## Li2Pt (P6/mmm), lattice fixed to that of Li2Zn
PET-OMat-S (machine-learned potential) results
shear modulus (Hill average): 19.05 GPa
Young's modulus (Hill average): 50.01 GPa
elastic constant C11: 61.39 GPa
elastic constant C12: 22.78 GPa
elastic constant C13: 17.46 GPa
elastic constant C33: 208.7 GPa

## ordered In0.5Ga0.5P (P3m1)
GGA-PBEsol results
shear modulus (Hill average): 39.23 GPa
Young's modulus (Hill average): 99.84 GPa
elastic constant C11: 127.0 GPa
elastic constant C12: 48.63 GPa
elastic constant C13: 37.38 GPa

## RbSn2N3O12 (R-3)
MACE-MPA-0 (machine-learned potential) results
shear modulus (Hill average): 49.46 GPa
Young's modulus (Hill average): 123.1 GPa
elastic constant C11: 131.5 GPa
elastic constant C12: 41.71 GPa
elastic constant C13: 53.90 GPa
elastic constant C33: 168.5 GPa

## ZnSnPBi (I2_12_12_1)
GGA-PBEsol results
remark: doubtful
shear modulus (Hill average): 21.64 GPa
Young's modulus (Hill average): 57.07 GPa
Poisson's ratio (Hill average): 0.319
longitudinal speed of sound in a polycrystal: 3.569 km/s
transverse speed of sound in a polycrystal: 1.840 km/s
elastic Debye temperature: 203.1 K